Simulation summary

At the transition-state theory with Eckart tunneling on r2SCAN-D4//ωB97X-D3(BJ) level, the gas-phase ligand exchange Ir(hfac)(CO)2 + SiH2Cl2 → IrCl(CO)2 + SiH2ClOC(CF3)(CHC(CF3)(O)) (hfac: hexafluoroacetylacetonate) (remark: not checked against measurements) shows a log10 k at 100 °C (high-pressure limit, k in cm³ molecule⁻¹ s⁻¹) of -29.6, a log10 k at 200 °C (high-pressure limit, k in cm³ molecule⁻¹ s⁻¹) of -26.7, a log10 k at 300 °C (high-pressure limit, k in cm³ molecule⁻¹ s⁻¹) of -24.7 and a log10 k at 400 °C (high-pressure limit, k in cm³ molecule⁻¹ s⁻¹) of -23.3.

According to transition-state theory with Eckart tunneling on PBE0-D3(BJ)//ωB97X-D3(BJ), the gas-phase insertion Si(CH3)4 + GeH2 → CH3GeH2Si(CH3)2CH3 (remark: the same calculation in ωB97M-V missed its lab check on rates; may be far slower at low pressure) has a log10 k at 100 °C (high-pressure limit, k in cm³ molecule⁻¹ s⁻¹) of -21.5, a log10 k at 200 °C (high-pressure limit, k in cm³ molecule⁻¹ s⁻¹) of -19.9, a log10 k at 300 °C (high-pressure limit, k in cm³ molecule⁻¹ s⁻¹) of -18.8 and a log10 k at 400 °C (high-pressure limit, k in cm³ molecule⁻¹ s⁻¹) of -18.0.

At the transition-state theory with Eckart tunneling on PW6B95-D3(BJ)//ωB97X-D3(BJ) level, Rh(acac)(COD) + SiH<sub>2</sub>I<sub>2</sub> → Rh(COD)I + SiH<sub>2</sub>IOC(CH<sub>3</sub>)(CHC(CH<sub>3</sub>)(O)) (gas phase) (acac: acetylacetonate, cod: 1,5-cyclooctadiene) (remark: not checked against measurements) shows a log10 k at 100 °C (high-pressure limit, k in cm³ molecule⁻¹ s⁻¹) of -22.1, a log10 k at 200 °C (high-pressure limit, k in cm³ molecule⁻¹ s⁻¹) of -21.0, a log10 k at 300 °C (high-pressure limit, k in cm³ molecule⁻¹ s⁻¹) of -20.3 and a log10 k at 400 °C (high-pressure limit, k in cm³ molecule⁻¹ s⁻¹) of -19.8.

At the transition-state theory with Eckart tunneling on PBE0-D3(BJ)//ωB97X-D3(BJ) level, the gas-phase abstraction Cu(hfac)(vtms) + H → Cu(Si(CH2)(CH3)2(CHCH2))(hfac) + H2 (hfac: hexafluoroacetylacetonate, vtms: vinyltrimethylsilane, SiC5H12) (remark: not checked against measurements) shows a log10 k at 100 °C (high-pressure limit, k in cm³ molecule⁻¹ s⁻¹) of -14.0, a log10 k at 200 °C (high-pressure limit, k in cm³ molecule⁻¹ s⁻¹) of -13.3, a log10 k at 300 °C (high-pressure limit, k in cm³ molecule⁻¹ s⁻¹) of -12.8 and a log10 k at 400 °C (high-pressure limit, k in cm³ molecule⁻¹ s⁻¹) of -12.5.

According to transition-state theory with Eckart tunneling on r2SCAN-D4//ωB97X-D3(BJ), the insertion reaction CuI + SiF<sub>2</sub> → Cu(SiF<sub>2</sub>I) in the gas phase (remark: the same calculation in ωB97M-V missed its lab check on rates; in ωB97M-V at 300 °C it's limited by collisions, so only an upper bound; part of the path wasn't followed, so the barrier may be higher; overstated, as the saddle lies below the reactants; may be far slower at low pressure) has a log10 k at 100 °C (high-pressure limit, k in cm³ molecule⁻¹ s⁻¹) of -9.5, a log10 k at 200 °C (high-pressure limit, k in cm³ molecule⁻¹ s⁻¹) of -9.4, a log10 k at 300 °C (high-pressure limit, k in cm³ molecule⁻¹ s⁻¹) of -9.4 and a log10 k at 400 °C (high-pressure limit, k in cm³ molecule⁻¹ s⁻¹) of -9.4.

At the transition-state theory with Eckart tunneling on PBE0-D3(BJ)//ωB97X-D3(BJ) level, the vapor-phase conversion of Zn(C<sub>2</sub>H<sub>5</sub>)<sub>2</sub> to Zn((CH<sub>3</sub>)<sub>3</sub>CNH)(C<sub>2</sub>H<sub>5</sub>) by protonolysis with (CH<sub>3</sub>)<sub>3</sub>CNH<sub>2</sub> (byproduct C<sub>2</sub>H<sub>6</sub>) (remark: the same calculation in ωB97M-V missed its lab check on rates) shows a log10 k at 100 °C (high-pressure limit, k in cm³ molecule⁻¹ s⁻¹) of -25.7, a log10 k at 200 °C (high-pressure limit, k in cm³ molecule⁻¹ s⁻¹) of -23.7, a log10 k at 300 °C (high-pressure limit, k in cm³ molecule⁻¹ s⁻¹) of -22.3 and a log10 k at 400 °C (high-pressure limit, k in cm³ molecule⁻¹ s⁻¹) of -21.3.

According to transition-state theory with Eckart tunneling on ωB97M-V//ωB97X-D3(BJ), the vapor-phase ligand metathesis of VCl<sub>4</sub> with SiH<sub>2</sub>I<sub>2</sub> giving VCl<sub>3</sub>I and SiH<sub>2</sub>ClI (remark: not checked against measurements) has a log10 k at 100 °C (high-pressure limit, k in cm³ molecule⁻¹ s⁻¹) of -28.9, a log10 k at 200 °C (high-pressure limit, k in cm³ molecule⁻¹ s⁻¹) of -26.0, a log10 k at 300 °C (high-pressure limit, k in cm³ molecule⁻¹ s⁻¹) of -24.0 and a log10 k at 400 °C (high-pressure limit, k in cm³ molecule⁻¹ s⁻¹) of -22.6.

At the transition-state theory with Eckart tunneling on r2SCAN-D4//ωB97X-D3(BJ) level, the gas-phase ligand exchange WHF5 + SiH4 → WH2F4 + SiH3F (remark: not checked against measurements) shows a log10 k at 100 °C (high-pressure limit, k in cm³ molecule⁻¹ s⁻¹) of -18.1, a log10 k at 200 °C (high-pressure limit, k in cm³ molecule⁻¹ s⁻¹) of -17.2, a log10 k at 300 °C (high-pressure limit, k in cm³ molecule⁻¹ s⁻¹) of -16.5 and a log10 k at 400 °C (high-pressure limit, k in cm³ molecule⁻¹ s⁻¹) of -16.1.

At the transition-state theory with Eckart tunneling on CCSD(T)//ωB97X-D3(BJ) level, the vapor-phase ligand metathesis of TaH<sub>2</sub>Br<sub>3</sub> with AlH<sub>3</sub> giving TaH<sub>3</sub>Br<sub>2</sub> and AlH<sub>2</sub>Br (remark: not checked against measurements; in ωB97M-V at 300 °C it's limited by collisions, so only an upper bound; overstated, as the saddle lies below the reactants; the pair may be trapped as a complex; its basis overbinds saddles with such heavy atoms, so the barrier is probably too low) shows a log10 k at 100 °C (high-pressure limit, k in cm³ molecule⁻¹ s⁻¹) of -9.4, a log10 k at 200 °C (high-pressure limit, k in cm³ molecule⁻¹ s⁻¹) of -9.3, a log10 k at 300 °C (high-pressure limit, k in cm³ molecule⁻¹ s⁻¹) of -9.3 and a log10 k at 400 °C (high-pressure limit, k in cm³ molecule⁻¹ s⁻¹) of -9.3.

According to transition-state theory with Eckart tunneling on PW6B95-D3(BJ)//ωB97X-D3(BJ), the gas-phase protolysis SiH3OCH3 + H2 → SiH4 + CH3OH (remark: the same calculation in ωB97M-V missed its lab check on rates) has a log10 k at 100 °C (high-pressure limit, k in cm³ molecule⁻¹ s⁻¹) of -41.3, a log10 k at 200 °C (high-pressure limit, k in cm³ molecule⁻¹ s⁻¹) of -35.2, a log10 k at 300 °C (high-pressure limit, k in cm³ molecule⁻¹ s⁻¹) of -31.1 and a log10 k at 400 °C (high-pressure limit, k in cm³ molecule⁻¹ s⁻¹) of -28.2.

According to transition-state theory with Eckart tunneling on ωB97M-V//ωB97X-D3(BJ), the gas-phase ligand exchange TaH3Cp2 + Al(CH3)3 → TaH2(CH3)Cp2 + AlH(CH3)2 (remark: not checked against measurements) has a log10 k at 100 °C (high-pressure limit, k in cm³ molecule⁻¹ s⁻¹) of -32.3, a log10 k at 200 °C (high-pressure limit, k in cm³ molecule⁻¹ s⁻¹) of -28.8, a log10 k at 300 °C (high-pressure limit, k in cm³ molecule⁻¹ s⁻¹) of -26.5 and a log10 k at 400 °C (high-pressure limit, k in cm³ molecule⁻¹ s⁻¹) of -24.8.

At the transition-state theory with Eckart tunneling on ωB97M-V//ωB97X-D3(BJ) level, the protonolysis reaction GeCl<sub>4</sub>(g) + CH<sub>3</sub>C(O)OH(g) → GeCl<sub>3</sub>OC(CH<sub>3</sub>)(O)(g) + HCl(g) (remark: this method missed its lab check on rates) shows a log10 k at 100 °C (high-pressure limit, k in cm³ molecule⁻¹ s⁻¹) of -23.3, a log10 k at 200 °C (high-pressure limit, k in cm³ molecule⁻¹ s⁻¹) of -21.5, a log10 k at 300 °C (high-pressure limit, k in cm³ molecule⁻¹ s⁻¹) of -20.3 and a log10 k at 400 °C (high-pressure limit, k in cm³ molecule⁻¹ s⁻¹) of -19.4.